Computed values

| Formula | System | Method | Remark | Result |
|---|---|---|---|---|
| loss of one H atom from adsorbed Si₂H₆ to the Ru(0001) surface, leaving SiH₃SiH₂* and H*, at an oxygen precoverage of 11.8 atoms per nm² | in-plane cell area 1.02 nm² | harmonic transition-state theory on optB88-vdW//rev-vdW-DF2 | the same calculation in rev-vdW-DF2 missed its lab check on clean surfaces' barriers; it may split as it lands | log10(k1/s⁻¹), forward step, T = 200 °C 11.0; log10(k1/s⁻¹), forward step, T = 300 °C 11.2; log10(k1/s⁻¹), forward step, T = 400 °C 11.4 |
| reaction Mo(cyclo[C(CH2)CHCHCHCHCH])(PhMe)* → Mo(PhMe)* + cyclo[C(CH2)CHCHCHCHCH]* on Mo(110) | - | harmonic transition-state theory on RPBE//rev-vdW-DF2 | the saddle has no imaginary mode on a rigid slab; the barrier may be far too high, as the path may not begin at the reactant's lowest pose | log10(k1/s⁻¹), forward step, T = 200 °C 1.5; log10(k1/s⁻¹), forward step, T = 300 °C 3.7; log10(k1/s⁻¹), forward step, T = 400 °C 5.2; log10 of the reverse rate constant in s⁻¹ at 300 °C, per site at unit coverages -3.1 |